DFT results

[DFT-r2SCAN] α-quartz SiO2 (space group P3221), Ir on Si's site, charge +1, atom: Si with 4 O at 1.59 to 1.69 Å, 3.2 Å from the defect: net Bader charge on Si in the ground state = 3.22 e, change in Si Bader charge relative to the perfect crystal = -0.01 e
[r2SCAN on r2SCAN+rVV10 geometries] unpassivated silicon (100) in the p(2×2) tilted-dimer structure, surface Si atom (bonded to 3 Si, and to O of the adsorbate; 0.3 Å below the adsorbate-free surface's top heavy atom; one of 2 alike) beside reacted H2O2 (split into 2 × OH (on Si)), coverage 0.85 × 10¹⁴ cm⁻² (remark: other products may be lower): net Bader charge of the silicon atom in the ground state = 0.87 e, Bader charge of Si with the core hole (hole charge included) = -0.28 e, range of initial-state Si 2p3/2 core-level shifts among like atoms (max − min) = 0.19 eV
[DFT-r2SCAN] beta-silicon nitride (space group P63/m), Sb-on-N substitution, N site (3 × Si, 1.73–1.74 Å), q = -2: q_Bader(Si) for one atom 3.0 Å from the defect center = 3.05 e, q_Bader(Si) for one atom 3.2 Å from the defect center = 3.07 e, q_Bader(N) for one atom 3.3 Å from the defect center = -2.33 e, average net Bader charge of 3 nitrogen atoms at a distance of 3.4 Å from the defect centre = -2.31 e, average net Bader charge of 2 nitrogen atoms at a distance of 3.5 Å from the defect centre = -2.30 e, q_Bader(Si) for one atom 3.6 Å from the defect center = 3.06 e